Compound	System	Theory	Remark	Result
gas-phase ligand-exchange reaction Ni(CH2CHCH2)2 + SiH2Cl2 → Ni(CH2CHCH2)Cl + SiH2ClCH2CHCH2	-	PW6B95-D3(BJ)//ωB97X-D3(BJ)	not checked against measurements	reaction enthalpy at 298 K 63.4 kJ/mol
the gas-phase oxidative addition IrCp(CO) + H2 → IrH2Cp(CO)	-	PBE0-D3(BJ)//ωB97X-D3(BJ)	the same calculation in ωB97M-V missed its lab check on transition metals' reaction enthalpies; strong spin-orbit coupling is left out	reaction enthalpy at 298 K -247.8 kJ/mol
the gas-phase reaction SnMe4 + H2O → SnMe3(OH) + CH4	-	CCSD(T)//PBE0-D3(BJ)	not checked against measurements	reaction enthalpy at 298 K -49.8 kJ/mol
the gas-phase reaction Sr(NEtMe)2 → Sr(NHMe)(NEtMe) + C2H4	-	ωB97M-V//PBE0-D3(BJ)	not checked against measurements	reaction enthalpy at 298 K 87.5 kJ/mol; Gibbs energy of reaction at 298 K and 1 bar 35 kJ/mol; Gibbs energy of reaction at 500 K and 1 bar -1 kJ/mol; Gibbs energy of reaction at 700 K and 1 bar -37 kJ/mol
gas-phase reaction Zr(nPr)(OMe)3 → ZrH(OMe)3 + propene	-	r2SCAN-D4//PBE0-D3(BJ)	not checked against measurements	reaction enthalpy at 298 K 111.4 kJ/mol
the gas-phase silylation SiH3N(CH3)2 + SiH2Cl2 → CH3N(CH3)SiH2SiHCl2 + H2	-	PBE0-D3(BJ)//ωB97X-D3(BJ)	not checked against measurements	reaction enthalpy at 298 K -0.1 kJ/mol
gas-phase reaction Al(N(CH3)2)2(iPr-amd) → Al(N(CH3)2)(iPr-amd) + N(CH3)2	iPr-amd: N,N'-diisopropylacetamidinate	PBE0-D3(BJ)	not checked against measurements	reaction enthalpy at 298 K 375.2 kJ/mol; reaction entropy at 298 K and 1 bar 200 J/(mol K)
the gas-phase reaction IrI3 → IrI2 + I	-	optB88-vdW//PBE0-D3(BJ)	not checked against measurements; a ground state's spin is unsure; spin-orbit coupling is treated only roughly	reaction enthalpy at 298 K 200.8 kJ/mol
gas-phase reaction Hf(CH3)2Cp2 → Hf(CH3)Cp2 + CH3	-	PBE0-D3(BJ)	not checked against measurements	reaction enthalpy at 298 K 273.9 kJ/mol; reaction entropy at 298 K and 1 bar 172 J/(mol K)
the gas-phase reaction WBr6 + H2 → WHBr5 + HBr	-	ωB97M(2)//PBE0-D3(BJ)	not checked against measurements	reaction enthalpy at 298 K 53.1 kJ/mol
the gas-phase reaction Ti(N(CH3)2)4 → TiH(N(CH3)2)3 + CH3NCH2	-	optB88-vdW//PBE0-D3(BJ)	not checked against measurements	reaction enthalpy at 298 K 187.4 kJ/mol
the gas-phase reaction Al(CH3CH(CH2)CH3)2(hfac) → Al(CH3CH(CH2)CH3)2 + hfac	hfac: hexafluoroacetylacetonate	RPBE//PBE0-D3(BJ)	not checked against measurements	reaction enthalpy at 298 K 491.7 kJ/mol
gas-phase reaction IrBr3 + H2 → IrHBr2 + HBr	-	ωB97M-V//PBE0-D3(BJ)	not checked against measurements; a ground state's spin is unsure	reaction enthalpy at 298 K -9.6 kJ/mol; Gibbs energy of reaction at 298 K and 1 bar -18 kJ/mol; Gibbs energy of reaction at 500 K and 1 bar -23 kJ/mol; Gibbs energy of reaction at 700 K and 1 bar -29 kJ/mol
gas-phase ligand exchange WH2Cp2 + Al(CH3)3 → WH2(CH3)Cp + Al(CH3)2Cp	-	PBE0-D3(BJ)//ωB97X-D3(BJ)	not checked against measurements	reaction enthalpy at 298 K 223.6 kJ/mol
gas-phase reaction cyclo[C(CH(CH3)2)CH2CH2CH(CH3)CH2CH] → cyclo[C(CH(CH3)2)CH2CH2CH(CH3)CHCH] + H	-	PBE0-D3(BJ)	not checked against measurements	reaction enthalpy at 298 K 330.3 kJ/mol; reaction entropy at 298 K and 1 bar 120 J/(mol K)
gas-phase reaction Ir(Me-amd)(CO)2 → Ir(Me-amd)(CO) + CO	Me-amd: N,N'-dimethylacetamidinate	ωB97M(2)//PBE0-D3(BJ)	not checked against measurements	reaction enthalpy at 298 K 280.7 kJ/mol
gas-phase reaction MoOCl4 + SiCl(OSiH3)3 → Mo(OSi(OSiH3)3)Cl5	second reactant: a molecular model of a chloride; surface modeled: silica	PBE0-D3(BJ)//ωB97X-D3(BJ)	not checked against measurements	reaction enthalpy at 298 K 16.6 kJ/mol
gas-phase reaction Si(OMe)4 + HF → SiF(OMe)3 + MeOH	-	PBE0-D3(BJ)	not checked against measurements	reaction enthalpy at 298 K -35.0 kJ/mol; reaction entropy at 298 K and 1 bar 26 J/(mol K)
the gas-phase ligand exchange InCl3 + AlI3 → InCl2I + AlClI2	-	r2SCAN-D4//ωB97X-D3(BJ)	not checked against measurements	reaction enthalpy at 298 K -42.0 kJ/mol
gas-phase reaction TiCp(OMe)3 + HF → TiCpF(OMe)2 + MeOH	-	PBE0-D3(BJ)	not checked against measurements	reaction enthalpy at 298 K -45.5 kJ/mol; reaction entropy at 298 K and 1 bar 13 J/(mol K)
gas-phase reaction Hf(CH3)2Cp2 + SiF(OH)(OSiH3)2 → Hf(OSiF(OSiH3)2)(CH3)Cp2 + CH4	second reactant: a molecular model of a silanol beside a fluoride; surface modeled: silica	PBE0-D3(BJ)//ωB97X-D3(BJ)	not checked against measurements	reaction enthalpy at 298 K -205.1 kJ/mol
gas-phase reaction between RuCl2(CO)3 and SiH2 yielding the insertion product Ru(SiH2Cl)Cl(CO)3	-	PBE0-D3(BJ)//ωB97X-D3(BJ)	the same calculation in ωB97M-V missed its lab check on transition metals' reaction enthalpies	reaction enthalpy at 298 K -374.6 kJ/mol
gas-phase reaction AlH(CH3)I → Al(CH3) + HI	-	rev-vdW-DF2//PBE0-D3(BJ)	the same calculation in ωB97M-V missed its lab check	reaction enthalpy at 298 K 243.7 kJ/mol
gas-phase reaction of Co(CH2CHCH2)(CO)2 with H2 giving the oxidative-addition product CoH2(CH2CHCH2)(CO)2	-	CCSD(T)//ωB97X-D3(BJ)	the same calculation in ωB97M-V missed its lab check on transition metals' reaction enthalpies; a large T1 diagnostic; a species has a lower, rearranged form	reaction enthalpy at 298 K 15.6 kJ/mol